DFT results

According to DFT-r2SCAN, Li2AcNpF8 (I-4) has a distance between the nearest lithium and fluorine atoms of 1.89 angstrom, a distance between the nearest neptunium and fluorine atoms of 2.39 angstrom and a distance between the nearest actinium and fluorine atoms of 2.48 angstrom.
At the DFT-r2SCAN level, SrY2PtO6 (P21/c) shows a distance between the nearest platinum and oxygen atoms of 2.00 angstrom, a distance between the nearest yttrium and oxygen atoms of 2.22 angstrom and a distance between the nearest strontium and oxygen atoms of 2.31 angstrom.
At the DFT-r2SCAN level, Zr4PtCu (Cmmm) shows a distance between the nearest zirconium and copper atoms of 2.87 angstrom and a distance between the nearest zirconium and platinum atoms of 2.87 angstrom.
According to DFT-r2SCAN, Nb2WRh (P4/mmm) has a distance between the nearest niobium and tungsten atoms of 2.76 angstrom and a distance between the nearest niobium and rhodium atoms of 2.79 angstrom.
At the r²SCAN+rVV10 level, Tl2CuNbS4 (Fddd) shows a distance between the nearest niobium and sulfur atoms of 2.28 angstrom, a distance between the nearest copper and sulfur atoms of 2.32 angstrom and a distance between the nearest thallium and sulfur atoms of 3.31 angstrom.
At the DFT-r2SCAN level, SrAuTeO6 (C2) shows a distance between the nearest tellurium and oxygen atoms of 1.90 angstrom, a distance between the nearest gold and oxygen atoms of 2.01 angstrom and a distance between the nearest strontium and oxygen atoms of 2.52 angstrom.
According to r²SCAN+rVV10, Ca4Pd3Sb8 (P-4m2) has a distance between the nearest palladium and antimony atoms of 2.57 angstrom, a closest Sb–Sb contact distance of 3.13 angstrom, a distance between the nearest calcium and palladium atoms of 3.22 angstrom and a distance between the nearest calcium and antimony atoms of 3.28 angstrom.
According to DFT-r2SCAN, Mg4Pt3 (R-3m) has a distance between the nearest magnesium and platinum atoms of 2.65 angstrom.
At the DFT-r2SCAN level, Nb4VRu (P4/mmm) shows a distance between the nearest niobium and vanadium atoms of 2.74 angstrom and a distance between the nearest niobium and ruthenium atoms of 2.76 angstrom.
According to r²SCAN+rVV10, C20H14S2 (P-1) has a distance between the nearest carbon and hydrogen atoms of 1.08 angstrom, a closest C–C contact distance of 1.38 angstrom and a distance between the nearest carbon and sulfur atoms of 1.64 angstrom.
According to DFT-r2SCAN, MgTi2Ir2CuGa2 (P-4m2) has a distance between the nearest titanium and copper atoms of 2.62 angstrom, a distance between the nearest titanium and iridium atoms of 2.62 angstrom, a distance between the nearest iridium and gallium atoms of 2.63 angstrom and a distance between the nearest magnesium and gallium atoms of 2.69 angstrom.
According to r²SCAN+rVV10, Li2CaThTe4 (P2/m) has a distance between the nearest lithium and tellurium atoms of 3.00 angstrom, a distance between the nearest thorium and tellurium atoms of 3.09 angstrom and a distance between the nearest calcium and tellurium atoms of 3.15 angstrom.
At the DFT-r2SCAN level, MnCu4Al (Cmmm) shows a closest Cu–Cu contact distance of 2.49 angstrom, a distance between the nearest copper and aluminum atoms of 2.54 angstrom and a distance between the nearest manganese and copper atoms of 2.54 angstrom.
According to DFT-r2SCAN, CuHgF3 (P-1) has a distance between the nearest copper and fluorine atoms of 1.86 angstrom and a distance between the nearest mercury and fluorine atoms of 2.25 angstrom.
At the DFT-r2SCAN level, ordered BaIn1.5Ga0.5Al2 (P-4m2) shows a distance between the nearest indium and aluminum atoms of 2.76 angstrom, a distance between the nearest gallium and aluminum atoms of 2.77 angstrom and a distance between the nearest barium and indium atoms of 3.62 angstrom.
According to r²SCAN+rVV10, RbTl2NbBr8 (P2/m) has a distance between the nearest niobium and bromine atoms of 2.50 angstrom, a distance between the nearest thallium and bromine atoms of 3.03 angstrom and a distance between the nearest rubidium and bromine atoms of 3.49 angstrom.
According to r²SCAN+rVV10, Y4SiSb2 (I-42d) has a distance between the nearest yttrium and silicon atoms of 2.87 angstrom and a distance between the nearest yttrium and antimony atoms of 3.03 angstrom.
At the DFT-r2SCAN level, YCu6Ga4 (P-6m2) shows a distance between the nearest copper and gallium atoms of 2.40 angstrom and a distance between the nearest yttrium and gallium atoms of 3.05 angstrom.
At the DFT-r2SCAN level, Sc4AuGa12 (Im-3m) shows a distance between the nearest gold and gallium atoms of 2.55 angstrom, a closest Ga–Ga contact distance of 2.67 angstrom and a distance between the nearest scandium and gallium atoms of 2.96 angstrom.
According to DFT-r2SCAN, Na3Ca2AuO6 (C2/m) has a distance between the nearest gold and oxygen atoms of 2.05 angstrom, a distance between the nearest calcium and oxygen atoms of 2.32 angstrom and a distance between the nearest sodium and oxygen atoms of 2.34 angstrom.
At the DFT-r2SCAN level, FePd4Cu (Cmmm) shows a distance between the nearest palladium and copper atoms of 2.59 angstrom and a distance between the nearest iron and palladium atoms of 2.60 angstrom.
At the DFT-r2SCAN level, KSi2N3 (Cmc21) shows a distance between the nearest silicon and nitrogen atoms of 1.66 angstrom and a distance between the nearest potassium and nitrogen atoms of 2.68 angstrom.
According to DFT-r2SCAN, Y3Cu4Al7 (C2/m) has a distance between the nearest copper and aluminum atoms of 2.47 angstrom, a closest Cu–Cu contact distance of 2.51 angstrom, a closest Al–Al contact distance of 2.60 angstrom and a distance between the nearest yttrium and aluminum atoms of 3.03 angstrom.
At the DFT-r2SCAN level, Sr2PtCuAl4 (Amm2) shows a distance between the nearest copper and aluminum atoms of 2.49 angstrom, a distance between the nearest platinum and aluminum atoms of 2.55 angstrom, a distance between the nearest strontium and platinum atoms of 3.13 angstrom and a distance between the nearest strontium and copper atoms of 3.15 angstrom.
At the DFT-r2SCAN level, MoSI (F-43m) shows a distance between the nearest molybdenum and sulfur atoms of 2.35 angstrom and a distance between the nearest molybdenum and iodine atoms of 2.97 angstrom.
At the r²SCAN+rVV10 level, TcC4H6S4 (C2/m) shows a distance between the nearest carbon and hydrogen atoms of 1.09 angstrom, a distance between the nearest carbon and sulfur atoms of 1.71 angstrom and a distance between the nearest technetium and sulfur atoms of 2.30 angstrom.
According to DFT-r2SCAN, YScPd4Zn2 (R-3m) has a distance between the nearest scandium and palladium atoms of 2.62 angstrom, a distance between the nearest palladium and zinc atoms of 2.67 angstrom and a distance between the nearest yttrium and palladium atoms of 2.91 angstrom.
According to r²SCAN+rVV10, Tl3YPu2Te6 (C2/m) has a distance between the nearest yttrium and tellurium atoms of 3.09 angstrom, a distance between the nearest plutonium and tellurium atoms of 3.14 angstrom and a distance between the nearest thallium and tellurium atoms of 3.43 angstrom.
According to r²SCAN+rVV10, BaCeCuTeSe2 (Cmcm) has a distance between the nearest copper and selenium atoms of 2.47 angstrom, a distance between the nearest copper and tellurium atoms of 2.66 angstrom, a distance between the nearest cerium and selenium atoms of 2.98 angstrom and a distance between the nearest barium and selenium atoms of 3.29 angstrom.
At the r²SCAN+rVV10 level, Cd2PtBr8 (C2/m) shows a distance between the nearest platinum and bromine atoms of 2.49 angstrom and a distance between the nearest cadmium and bromine atoms of 2.54 angstrom.
At the DFT-r2SCAN level, RbTl2Cu2F7 (I4/mmm) shows a distance between the nearest copper and fluorine atoms of 1.90 angstrom, a distance between the nearest thallium and fluorine atoms of 2.85 angstrom and a distance between the nearest rubidium and fluorine atoms of 2.87 angstrom.
At the DFT-r2SCAN level, Hf4ZrPd (P4/mmm) shows a distance between the nearest hafnium and palladium atoms of 2.88 angstrom, a closest Hf–Hf contact distance of 3.08 angstrom and a closest Zr–Zr contact distance of 3.18 angstrom.